{"formula": "Ca2As2O7", "sg": "P-1", "xc": "r2SCAN shifted to the HSE06 gap", "onset of direct absorption at 1 per μm [eV]": 5.71, "computed onset above band gap [eV]": 0.17, "onset of direct absorption at 10 per μm [eV]": 6.52, "direct absorption at 589 nm [per μm]": 0.00, "efficiency of an ideal solar cell 0.5 μm thick by direct absorption [%]": 0.0}
{"formula": "C₁₀H₁₀Br₄", "sg": "P2₁/c", "xc": "r2SCAN+rVV10 shifted to the HSE06 gap", "onset of direct absorption at 1 per μm [eV]": 3.94, "computed onset above band gap [eV]": 0.13, "onset of direct absorption at 10 per μm [eV]": 4.08, "direct absorption at 589 nm [per μm]": 0.00, "efficiency of an ideal solar cell 0.5 μm thick by direct absorption [%]": 0.0}
{"formula": "SnH6C2OSF2", "sg": "P-1", "xc": "r2SCAN+rVV10 shifted to the HSE06 gap", "onset of direct absorption at 1 per μm [eV]": 5.49, "computed onset above band gap [eV]": 0.40, "onset of direct absorption at 10 per μm [eV]": 5.63, "direct absorption at 589 nm [per μm]": 0.00, "efficiency of an ideal solar cell 0.5 μm thick by direct absorption [%]": 0.0}
{"formula": "BaLa₂CoO₅", "sg": "Immm", "xc": "r2SCAN+U shifted to the HSE06 gap", "onset of direct absorption at 1 per μm [eV]": 3.93, "computed onset above band gap [eV]": 0.88, "onset of direct absorption at 10 per μm [eV]": 5.00, "direct absorption at 589 nm [per μm]": 0.00, "efficiency of an ideal solar cell 0.5 μm thick by direct absorption [%]": 0.4}
{"formula": "BiSbO₃", "sg": "R3̄", "xc": "r2SCAN+rVV10 shifted to the HSE06 gap", "onset of direct absorption at 1 per μm [eV]": 3.59, "computed onset above band gap [eV]": 0.49, "onset of direct absorption at 10 per μm [eV]": 3.75, "direct absorption at 589 nm [per μm]": 0.00, "efficiency of an ideal solar cell 0.5 μm thick by direct absorption [%]": 0.8}
{"formula": "Ba₃Al₂F₁₂", "sg": "Pnnm", "xc": "r2SCAN shifted to the HSE06 gap", "onset of direct absorption at 1 per μm [eV]": 9.50, "computed onset above band gap [eV]": 0.28, "onset of direct absorption at 10 per μm [eV]": 10.47, "direct absorption at 589 nm [per μm]": 0.00, "efficiency of an ideal solar cell 0.5 μm thick by direct absorption [%]": 0.0}
{"formula": "lithium antimonate (LiSbO₃)", "sg": "Pnna", "xc": "r2SCAN shifted to the HSE06 gap", "onset of direct absorption at 1 per μm [eV]": 4.87, "computed onset above band gap [eV]": 0.59, "onset of direct absorption at 10 per μm [eV]": 5.61, "direct absorption at 589 nm [per μm]": 0.00, "efficiency of an ideal solar cell 0.5 μm thick by direct absorption [%]": 0.0}
{"formula": "RbTl₂UCl₆", "sg": "R3", "xc": "r2SCAN+U shifted to the HSE06 gap", "onset of direct absorption at 1 per μm [eV]": 2.93, "computed onset above band gap [eV]": 0.10, "onset of direct absorption at 10 per μm [eV]": 3.57, "direct absorption at 589 nm [per μm]": 0.00, "efficiency of an ideal solar cell 0.5 μm thick by direct absorption [%]": 5.2}
{"formula": "Li₆MoN₄", "sg": "P4₂/nmc", "xc": "r2SCAN shifted to the HSE06 gap", "onset of direct absorption at 1 per μm [eV]": 4.16, "computed onset above band gap [eV]": 0.31, "onset of direct absorption at 10 per μm [eV]": 4.28, "direct absorption at 589 nm [per μm]": 0.00, "efficiency of an ideal solar cell 0.5 μm thick by direct absorption [%]": 0.0}
{"formula": "Na₃H₅Se₄O₁₆", "sg": "P1̄", "xc": "r2SCAN shifted to the HSE06 gap", "onset of direct absorption at 1 per μm [eV]": 6.44, "computed onset above band gap [eV]": 0.55, "onset of direct absorption at 10 per μm [eV]": 6.98, "direct absorption at 589 nm [per μm]": 0.00, "efficiency of an ideal solar cell 0.5 μm thick by direct absorption [%]": 0.0}
{"formula": "BiBSe₃O₉", "sg": "P2₁/c", "xc": "r2SCAN shifted to the HSE06 gap with spin–orbit coupling", "onset of direct absorption at 1 per μm [eV]": 4.25, "computed onset above band gap [eV]": 0.07, "onset of direct absorption at 10 per μm [eV]": 4.57, "direct absorption at 589 nm [per μm]": 0.00, "efficiency of an ideal solar cell 0.5 μm thick by direct absorption [%]": 0.0}
{"formula": "Ca₃Ta₂O₈", "sg": "Cmce", "xc": "r2SCAN shifted to the HSE06 gap", "onset of direct absorption at 1 per μm [eV]": 6.57, "computed onset above band gap [eV]": 0.43, "onset of direct absorption at 10 per μm [eV]": 6.99, "direct absorption at 589 nm [per μm]": 0.00, "efficiency of an ideal solar cell 0.5 μm thick by direct absorption [%]": 0.0}